Task: estimate the DFT (r2SCAN) result for Pb2GeO6 in P42/mnm.
Answer: formation energy -1.20 eV per atom

Q: What does DFT (r2SCAN) give for ScHf3N5 in P21/m?
A: The formation energy is -1.89 eV per atom.

Task: estimate the DFT (PBEsol) result for the titanium platinum boride Ti4Pt2B9 in P3m1, trigonal.
Answer: formation energy -0.89 eV per atom

Q: What does r2SCANh give for the lithium strontium arsenide LiSrAs in Pnma, orthorhombic?
A: The formation energy is -1.23 eV per atom.

Task: estimate the DFT (r2SCAN) result for the barium tantalum oxide Ba5Ta6O18 in P4/mmm, tetragonal.
Answer: formation energy -3.19 eV per atom

Q: What does DFT (r2SCAN) give for BaPtZn in P63/mmc?
A: The formation energy is -0.74 eV per atom.

Q: What does r2SCANh give for IrTa7Nb7ReO40 in P1?
A: The formation energy is -2.69 eV per atom.

Q: What does DFT (r2SCAN) give for the manganese cobalt boride MnCoB2 in P-1, triclinic?
A: The formation energy is -0.34 eV per atom.

Q: What does r2SCAN+rVV10 give for MoTeO6 in P21?
A: The formation energy is -1.53 eV per atom.

Task: estimate the DFT (r2SCAN) result for the lithium niobium oxide Li2Nb3O6 in P-31m, trigonal.
Answer: formation energy -2.58 eV per atom

Task: estimate the DFT (r2SCAN) result for K2SrTaO4F in Cmcm, orthorhombic.
Answer: formation energy -2.94 eV per atom

Task: estimate the DFT (r2SCAN) result for the barium zirconium oxide Ba3Zr2O7 in I4/mmm, tetragonal.
Answer: formation energy -3.47 eV per atom

Q: What does DFT (r2SCAN) give for the barium actinium oxide BaAc2O4 in I-42d, tetragonal?
A: The formation energy is -3.28 eV per atom.

Q: What does DFT (r2SCAN) give for the sodium iridium thallium hydride NaIrTl2H6 in Fm-3m, cubic?
A: The formation energy is -0.09 eV per atom.

Q: What does r2SCAN+rVV10 give for the barium lanthanum palladium telluride Ba2La12PdTe13 in R-3, rhombohedral?
A: The formation energy is -1.78 eV per atom.

Q: What does DFT-LDA give for Sc2HfCO2 in P6_3/mmc, hexagonal?
A: The formation energy is -2.36 eV per atom.